Calculated properties

When cubic IrCdAgH$_6$ (F$\bar{4}$3m, cubic) (on the lattice of NaCdIrH6) is calculated with PET-MAD-S 1.6 (machine-learned potential), the lowest optical phonon at the zone centre (negative if imaginary) is -165.0 cm⁻¹.

We ran r²SCAN+D3(BJ) on trigonal Ti$_2$W$_2$S$_7$Se (P3m1, trigonal) (-1.5% biaxial strain in the (0001) plane) and found that its lowest optical phonon at the zone centre (negative if imaginary) is 15.34 cm⁻¹.

When hexagonal CaKAt$_3$ (P6$_3$/mmc, hexagonal) is calculated with HLE17, the theoretical smallest direct gap is 3.394 eV.

When tetragonal V$_4$Zr$_4$SiGe$_3$ (I4mm, tetragonal) is calculated with r²SCAN+SOC, the density of states within about 0.4 eV of the Fermi level is 0.472 states/eV per atom.

We ran HSE12s on tetragonal Mo$_2$WTa$_3$ (P4/mmm, tetragonal) (remark: without LO-TO splitting) and found that its highest zone-center phonon frequency is 235 cm⁻¹.

When LuScTi4Co6 (I4/mmm) is calculated with WC, the density of states within about 0.4 eV of the Fermi level is 0.909 states/eV per atom, the spin polarisation near the Fermi level is 6.86 % and the largest spin moment on one atom is 0.721 μB.

When monoclinic VAuO$_3$ (Cm, monoclinic) is calculated with optB88-vdW, the theoretical smallest direct gap is 1.498 eV.

We ran HSE06 on monoclinic BiSrBS$_4$ (C2/m, monoclinic) (-1.2% biaxial strain in the (100) plane) and found that its theoretical smallest direct gap is 2.622 eV.

When CaCu4In (F-43m) (-0.75% uniaxial strain along [001]) is calculated with HSE06, the lowest optical phonon at the zone centre (negative if imaginary) is 99.89 cm⁻¹.

We ran r2SCAN on AgCuAl2Te4 (I-4) (+3% biaxial strain in the (100) plane) and found that its lattice constant c is 12.48 Å, its density is 5.148 g/cm³, its mean distance to the nearest neighbour is 2.652 Å, its shortest distance from Te to its first shell of neighbours is 2.619 Å, its longest distance from Te to its first shell of neighbours is 2.794 Å and its strain normal to the (100) plane is -3.606 %.

We ran r²SCAN+D3(BJ) on monoclinic ordered Bi$_2$Se$_{0.5}$Te$_{2.5}$ (C2/m, monoclinic) and found that its mean distance from Bi to its 6 nearest neighbours is 3.113 Å.

When monoclinic Pt$_2$CuNi$_3$ (C2/m, monoclinic) is calculated with PBEsol, the net magnetic moment is 0.4 μB per atom.

We ran optB88-vdW on PdPbF6 (R-3) (-2% biaxial strain in the (0001) plane) and found that its volume is 15 Å³ per atom.

When tetragonal AlAuS$_2$ (I$\bar{4}$2d, tetragonal) is calculated with r2SCAN, the lowest optical phonon at the zone centre (negative if imaginary) is -50.44 cm⁻¹.

When tetragonal Pb$_2$CsF$_5$ (I4/mmm, tetragonal) (+1.6% uniaxial strain along [100]) is calculated with PET-MAD-S 1.6+D3(BJ) (machine-learned potential), the volume is 19 Å³ per atom.

When hexagonal Ge$_5$C (P$\bar{6}$m2, hexagonal) (on the lattice of Si5C) is calculated with r2SCAN, the lowest optical phonon at the zone centre (negative if imaginary) is 27.59 cm⁻¹.

We ran r2SCAN on rhombohedral RhLaH$_6$ (R$\bar{3}$m, rhombohedral) and found that its lattice constant a is 4.653 Å, its lattice constant c is 11.83 Å, its density is 5.568 g/cm³ and its mean distance to the nearest neighbour is 1.755 Å.

We ran AM05 on cubic MgCa (Pm$\bar{3}$m, cubic) and found that its volume is 31 Å³ per atom.

We ran SOGGA on L12 TiCo3 (Pm-3m) and found that its lowest optical phonon at the zone centre (negative if imaginary) is 196.2 cm⁻¹.

We ran SevenNet-0 (machine-learned potential) on Ti3Mn2Pd (P4/mmm) (on the lattice of Hf3Mn2Pd) (remark: without LO-TO splitting) and found that its highest zone-center phonon frequency is 198 cm⁻¹.

When tetragonal Mg$_2$Hg$_2$Sr (I4/mmm, tetragonal) is calculated with r2SCAN, the theoretical band gap is 0.0 eV.

When orthorhombic W$_2$ZrSi$_6$ (C222, orthorhombic) is calculated with PBEsol, the lowest optical phonon at the zone centre (negative if imaginary) is 128.7 cm⁻¹, the electron-phonon coupling constant λ is 0.360 and the electrons' mean free path at 300 K is 7.013 nm.

We ran r²SCAN+rVV10 on HfMoS3Te (P3m1) (+1.6% biaxial strain in the (0001) plane) and found that its lowest optical phonon at the zone centre (negative if imaginary) is 23.35 cm⁻¹.

We ran optB88-vdW on orthorhombic ordered BaSn$_{0.5}$Ge$_{0.5}$ (Amm2, orthorhombic) (+1.5% biaxial strain in the (001) plane) and found that its density of states within about 0.2 eV of the Fermi level is 0.394 states/eV per atom, its mean Fermi velocity is 3.397 10⁵ m/s, its energy relative to the unstrained cell is 2.802 meV/atom and its mean in-plane stress, positive in tension is 0.854 GPa.